{"compound": "beta-Si3N4", "space_group": "P63/m", "system": "Mg on Si's site next to interstitial O, in its lowest form at each charge", "method": "r²SCAN", "remark": "not checked against measurements", "Ω_rel for q = -2 with E_F at the valence-band maximum [Å3]": 11.2, "relaxation volume of the defect with charge -2, electron chemical potential at the CBM [Å3]": 6.6, "change in formation energy per unit tensile biaxial strain in the (001) plane for charge state -2 with the Fermi level at the valence band maximum [meV/%]": -169, "dE_f/dε for uniaxial stress ∥ [100] (ε > 0 in tension, q = -2, E_F = E_VBM, min. over orientations) [meV/%]": -133, "formation energy change per unit tensile strain under [100] uniaxial stress, highest value over orientations, q = -2, E_F at the valence band maximum [meV/%]": 30}
{"compound": "perovskite-phase CaZrO3", "system": "coherently strained (111) film, biaxial ε_∥ = -2%, P21/c symmetry, referred to pseudocubic axes with c ≥ b ≥ a", "method": "LDA", "remark": "the same calculation in r2SCAN+rVV10 missed its lab check; r2SCAN+rVV10 missed a lab check of how strain shifts anatase's soft mode", "ω_soft (E ∥ a) [1/cm]": 91, "soft-mode frequency (E ∥ b) [1/cm]": 198, "soft phonon frequency for polarization along c [1/cm]": 198, "a-axis soft-mode contribution normalized to the a-axis ionic dielectric constant": 0.57, "soft-mode dielectric strength normalised to the sum over all polar phonons (E ∥ b)": 0.16, "relative weight of the soft mode in the phonon part of the permittivity (E ∥ c)": 0.16}